{"compound": "monoclinic Cs3SbSe4", "space_group": "P21/m", "method": "r2SCAN+rVV10", "strongest Raman mode frequency [cm⁻¹]": 214, "differential Raman cross-section per unit volume of the most intense peak above 50 cm⁻¹ [10⁻⁹ per cm and steradian]": 5012.8, "total Raman dS/dΩ (non-LO modes with ω > 50 cm⁻¹) [10⁻⁹ per cm and steradian]": 11448.1, "strongest-peak-to-total Raman area ratio A_peak/A_total [%]": 44, "highest Γ-point phonon frequency without LO–TO splitting [cm⁻¹]": 268}
{"compound": "TeOF2", "space_group": "P212121", "method": "r2SCAN+rVV10", "strongest Raman mode frequency [cm⁻¹]": 691, "differential Raman cross-section per unit volume of the most intense peak above 50 cm⁻¹ [10⁻⁹ per cm and steradian]": 227.5, "total Raman dS/dΩ (non-LO modes with ω > 50 cm⁻¹) [10⁻⁹ per cm and steradian]": 1181.9, "integrated intensity of the strongest Raman peak relative to the total above 50 cm⁻¹ (LO modes excluded) [%]": 19, "highest Γ-point phonon frequency without LO–TO splitting [cm⁻¹]": 843}
{"compound": "SnI2", "space_group": "Pnma", "method": "r2SCAN+rVV10", "strongest Raman mode frequency [cm⁻¹]": 117, "differential Raman cross-section per unit volume of the most intense peak above 50 cm⁻¹ [10⁻⁹ per cm and steradian]": 3794.7, "total Raman dS/dΩ (non-LO modes with ω > 50 cm⁻¹) [10⁻⁹ per cm and steradian]": 10035.2, "integrated intensity of the strongest Raman peak relative to the total above 50 cm⁻¹ (LO modes excluded) [%]": 38}
{"compound": "Ba2NiPtO6", "space_group": "P-3m1", "method": "r2SCAN+U", "strongest Raman mode frequency [cm⁻¹]": 497, "differential Raman cross-section per unit volume of the most intense peak above 50 cm⁻¹ [10⁻⁹ per cm and steradian]": 1931.2, "total Raman dS/dΩ (non-LO modes with ω > 50 cm⁻¹) [10⁻⁹ per cm and steradian]": 4879.3, "integrated intensity of the strongest Raman peak relative to the total above 50 cm⁻¹ (LO modes excluded) [%]": 40, "highest Γ-point phonon frequency without LO–TO splitting [cm⁻¹]": 635}
{"compound": "orthorhombic ruthenium diselenide", "space_group": "Pnnm", "method": "r2SCAN+rVV10", "strongest Raman mode frequency [cm⁻¹]": 200, "differential Raman cross-section per unit volume of the most intense peak above 50 cm⁻¹ [10⁻⁹ per cm and steradian]": 18993.2, "total Raman dS/dΩ (non-LO modes with ω > 50 cm⁻¹) [10⁻⁹ per cm and steradian]": 25926.5, "integrated intensity of the strongest Raman peak relative to the total above 50 cm⁻¹ (LO modes excluded) [%]": 73, "highest Γ-point phonon frequency without LO–TO splitting [cm⁻¹]": 286}
{"compound": "rhombohedral Cs2AgAlF6 (cesium silver aluminum fluoride)", "space_group": "R-3m", "method": "r2SCAN+rVV10", "remark": "with a line 81% as strong at 77 cm⁻¹", "strongest Raman mode frequency [cm⁻¹]": 506}
{"compound": "orthorhombic K3CuSi4 (potassium copper silicide)", "space_group": "Ama2", "method": "r2SCAN", "strongest Raman mode frequency [cm⁻¹]": 495, "differential Raman cross-section per unit volume of the most intense peak above 50 cm⁻¹ [10⁻⁹ per cm and steradian]": 2591.3, "total Raman dS/dΩ (non-LO modes with ω > 50 cm⁻¹) [10⁻⁹ per cm and steradian]": 7831.8, "integrated intensity of the strongest Raman peak relative to the total above 50 cm⁻¹ (LO modes excluded) [%]": 33, "highest Γ-point phonon frequency without LO–TO splitting [cm⁻¹]": 495}
{"compound": "orthorhombic Cs2LiBiO4 (cesium lithium bismuth oxide)", "space_group": "Cmc21", "method": "r2SCAN", "strongest Raman mode frequency [cm⁻¹]": 657, "differential Raman cross-section per unit volume of the most intense peak above 50 cm⁻¹ [10⁻⁹ per cm and steradian]": 340.9, "total Raman dS/dΩ (non-LO modes with ω > 50 cm⁻¹) [10⁻⁹ per cm and steradian]": 1145.3, "integrated intensity of the strongest Raman peak relative to the total above 50 cm⁻¹ (LO modes excluded) [%]": 30, "highest Γ-point phonon frequency without LO–TO splitting [cm⁻¹]": 676}
{"compound": "orthorhombic Rb2LiAsO4", "space_group": "Cmc21", "method": "r2SCAN", "strongest Raman mode frequency [cm⁻¹]": 795, "differential Raman cross-section per unit volume of the most intense peak above 50 cm⁻¹ [10⁻⁹ per cm and steradian]": 26.1, "total Raman dS/dΩ (non-LO modes with ω > 50 cm⁻¹) [10⁻⁹ per cm and steradian]": 156.0, "integrated intensity of the strongest Raman peak relative to the total above 50 cm⁻¹ (LO modes excluded) [%]": 17, "highest Γ-point phonon frequency without LO–TO splitting [cm⁻¹]": 862}
{"compound": "orthorhombic K2ZnO2 (potassium zinc oxide)", "space_group": "Ibam", "method": "r2SCAN", "remark": "with a line 88% as strong at 249 cm⁻¹", "strongest Raman mode frequency [cm⁻¹]": 334}
{"compound": "Cs2PdICl5", "space_group": "I4mm", "method": "r2SCAN+rVV10", "strongest Raman mode frequency [cm⁻¹]": 297, "differential Raman cross-section per unit volume of the most intense peak above 50 cm⁻¹ [10⁻⁹ per cm and steradian]": 9778.0, "total Raman dS/dΩ (non-LO modes with ω > 50 cm⁻¹) [10⁻⁹ per cm and steradian]": 32460.1, "integrated intensity of the strongest Raman peak relative to the total above 50 cm⁻¹ (LO modes excluded) [%]": 30, "highest Γ-point phonon frequency without LO–TO splitting [cm⁻¹]": 328}
{"compound": "orthorhombic antimony sulfobromide", "space_group": "Pnma", "method": "r2SCAN+rVV10", "strongest Raman mode frequency [cm⁻¹]": 50, "differential Raman cross-section per unit volume of the most intense peak above 50 cm⁻¹ [10⁻⁹ per cm and steradian]": 5268.6, "total Raman dS/dΩ (non-LO modes with ω > 50 cm⁻¹) [10⁻⁹ per cm and steradian]": 18903.2, "integrated intensity of the strongest Raman peak relative to the total above 50 cm⁻¹ (LO modes excluded) [%]": 28}